Formula; Space group; Case; Functional; Surface energy γ [J m-2]; observed
ScAlTeO6; P-31c; (10-12) surface, ending in 2 O over 2 O and AlTe; DFT-r2SCAN; 1.32; -
Y2Si4CN6; P21/c; (010) surface, ending in Si over 2 N; DFT-r2SCAN; 1.80; -
Mn-Co compound Mn5Co; No. 65; (110) face, top layer a half-occupied layer of Mn, then Mn, Mn and Co; DFT-r2SCAN; 1.87; -
Pb6O4(BO3)(NO3); No. 59; (001) face, top layer 2 O, then N; r2SCAN+rVV10; 0.23; -
BaAl2Te4; P4/nbm; (110) surface, ending in half a plane of Ba over Te; r2SCAN+rVV10; 0.44; -
Y2FeCoSi2; P-4m2; (001) surface, ending in Y over Si; DFT-r2SCAN; 0.75; -
Y-Mg-Pt compound YMg2Pt; No. 63; (001) face, top layer Mg, then YPt; DFT-r2SCAN; 0.99; -
MgZn3Se4 (magnesium zinc selenide); No. 121; (001) face, top layer a half-occupied layer of Zn, then 2 Se; DFT-r2SCAN; 0.57; -
Yb-Pd-Al compound YbPdAl; No. 62; (101) face, top layer YbPd, then Yb; DFT-r2SCAN; 1.05; -
La3Ag2In4; C2/m; (001) surface, ending in In over La; DFT-r2SCAN; 0.78; -
ScO; Pmmn; (001) surface, ending in O over Sc; DFT-r2SCAN; 1.60; -
CaCoN3 (calcium cobalt nitride); No. 12; (11-1) face, top layer N, then N and CaCoN; DFT-r2SCAN; 0.39; -
Eu2Rh5B4; Fmmm; (111) surface, ending in half a plane of Rh over Eu; DFT-r2SCAN; 1.91; -
CaZn; Cmcm; (001) surface, ending in CaZn over CaZn; DFT-r2SCAN; 0.77; -
rhombohedral Bi; R-3m; (10-11) surface, ending in Bi over Bi; r2SCAN+rVV10; 0.58; Bi (phase not stated): mean surface energy 0.5 J/m² (513 K)
In2Sn2S3 (indium tin sulfide); No. 15; (221) face, top layer S, then S and In4Sn4S2; r2SCAN+rVV10; 0.41; -
Sr6TaO8; Fm-3m; (111) surface, ending in half a plane of Sr over O; DFT-r2SCAN; 0.54; -
Sm-Tl compound Sm3Tl5; No. 63; (110) face, top layer Tl, then Tl and 2 Sm; DFT-r2SCAN; 0.84; -
CoO2 (cobalt oxide); No. 12; (001) face, top layer O, then Co; r2SCAN+U+rVV10; 0.20; -
MgHgCd2Se4 (magnesium mercury cadmium selenide); No. 121; (001) face, top layer a half-occupied layer of Cd, then 2 Se; r2SCAN+rVV10; 0.59; -
Zr-Co-Ir compound Zr2Co3Ir; No. 166; (01-12) face, top layer a half-occupied layer of Co, then Zr; DFT-r2SCAN; 2.29; -
C4H12CaO10; No. 2; (001) face, top layer O, then H; r2SCAN+rVV10; 0.40; -
LuRu3O9 (lutetium ruthenium oxide); No. 11; (001) face, top layer a half-occupied layer of Ru, then O; DFT-r2SCAN; 1.11; -
As2Se2S; R-3m; (10-17) surface, ending in Se over As; r2SCAN+rVV10; 0.24; -
2-MnP4; P-1; (010) surface, ending in P over P and Mn; DFT-r2SCAN; 1.02; -
SrZn2F6 (strontium zinc fluoride); No. 162; (10-10) face, top layer 2 F, then Zn; DFT-r2SCAN; 0.69; -
NaLi3BaB6O12; No. 148; (10-11) face, top layer O, then Li, B, O, O and 2 O; DFT-r2SCAN; 0.84; -
Ti5Ge4; Pnma; (100) surface, ending in Ge over 2 Ti and 2 Ti; DFT-r2SCAN; 1.92; -
Ba2MgH6 (barium magnesium hydride); No. 164; (10-10) face, top layer BaH, then 2 H; DFT-r2SCAN; 0.62; -
TmCuSi (thulium copper silicide); No. 194; (10-10) face, top layer CuSi, then 2 Tm; DFT-r2SCAN; 2.03; -
Ta5B2P; No. 140; (101) face, top layer a half-occupied layer of P, then Ta; DFT-r2SCAN; 3.32; -
Cs2PSe5; No. 2; (001) face, top layer Se, then Cs; r2SCAN+rVV10; 0.27; -